Simulation summary

With r²SCAN on HSE06 geometries, we obtain for Rh on Ga's site in wurtzite GaN (P63mc) (charge 0, spin 1, about C3v symmetry, nucleus: Ga with 4 N at 1.92 to 1.95 Å, 3.22 Å from the atom with the most spin, mean of 6 alike) a ⁶⁹Ga quadrupole coupling constant of -5.75 MHz and a spin-up minus spin-down electron count in the atom's Voronoi cell of 0.010 electrons.